First-principles data

| Crystal | Symmetry | System | Theory | Remark | Result |
|---|---|---|---|---|---|
| aluminum | Fm-3m | Cd diffusion by exchange with a vacancy, on Al's site, paired with a vacancy of Al | PBEsol on r2SCAN geometries | not checked against measurements | barrier to long-range 3D migration 0.64 eV; highest saddle-point energy for solute jumps, relative to the most stable solute–vacancy pair 0.35 eV; vacancy–solute binding energy, positive for attraction 0.12 eV |
| H2O adsorbed on Ru(0001) precovered with 1.9 (MeCp) per nm² | - | 1.59 nm² cell | RPBE//rev-vdW-DF2 | the same calculation in rev-vdW-DF2 missed its lab check on clean surfaces; the clean surface's cell may differ in width | ΔΔE_ads vs. clean surface (positive = weaker binding) 0.13 eV |
| α-cristobalite SiO2(101) with 4.9 single silanols per nm² | - | band of the C-H stretch of CH bonded to two C and Mg (5 modes per cell) at the reacting site after the step O-SiMe3* + MgCp2 → O-Mg(C5H5)* + Si(C5H5)Me3 (earlier: SiMe3(NMe2) binds at O-H and loses NMe2 as HNMe2), 1.6 nm² cell | r2SCAN+rVV10 | not checked against measurements; the product may have lower forms | integrated IR absorption intensity per cell, polarised along the surface normal 1.4 km/mol |
| gaseous SiMe2Ph | - | name: dimethyl(phenyl)silicon | G0W0@ωB97X-D3(BJ)//ωB97X-D3(BJ) | not checked against measurements | vertical ionization energy from occupied level 19 (counted from the HOMO, degenerate levels as one) 23.4 eV; vertical ionization energy from occupied level 20 (counted from the HOMO, degenerate levels as one) 26.2 eV |
| wurtzite GaN doped with 8.33% In on the cation sites | - | (0001) film at -2% biaxial strain, one quasi-random Ga44In4N48 cell, uniform polarization reversal through the layered hexagonal structure | r2SCAN+rVV10 | not checked against measurements | energy barrier for polarization reversal 666.5 meV per formula unit; energy difference between the reversed and initial states at fixed dopant positions 0.0 meV per formula unit; c-axis spontaneous polarization, half the polarization change on switching 139.9 μC cm⁻² |
| GaPtSc | Pnma | (010) top surface, current along [100], single crystal with fully diffuse surfaces | r2SCAN + a Boltzmann size-effect model | not checked against measurements; its bulk resistivity comes from a calculation that missed its lab check | electrical resistivity at T = 295 K for a square cross-section interconnect line with 5 nm width 34.2 micro-ohm cm; electrical resistivity at T = 295 K for a square cross-section interconnect line with 10 nm width 28.0 micro-ohm cm; electrical resistivity at T = 295 K for a square cross-section interconnect line with 20 nm width 24.9 micro-ohm cm |
| the gas-phase dissociation Ti(tBu)(OMe)3 → Ti(tBu)(OMe)2 + OCH3 | - | - | PBE0-D3(BJ)//ωB97X-D3(BJ) | not checked against measurements | bond strength (BDE, 0 K) 4.29 eV |
| amorphous In-Ga oxide (In:Ga = 1:2) | - | O atom (bonded to 2 In and 2 Ga; 2.89 Å from the defect) at an O vacancy (charge 0; the missing O was bonded to 2 Ga; nearest metals Ga at 1.6 Å, Ga at 1.7 Å, Ga at 2.6 Å, In at 3.3 Å and In at 3.5 Å) | HSE06 on r2SCAN geometries | such values missed their lab check; a learned potential made the glass | NQCC C_Q for ¹⁷O -2.99 MHz |